Simulation summary

HSE06 hybrid DFT predicts that Zn<sub>5</sub>MnZrHf<sub>5</sub> (Imm2) has a density of states within about 0.4 eV of the Fermi energy of 0.344 states/eV per atom.

optB86b-vdW predicts that Ag<sub>6</sub>YMg<sub>5</sub> (P2/m) has a density of states within about 0.4 eV of the Fermi energy of 0.352 states/eV per atom.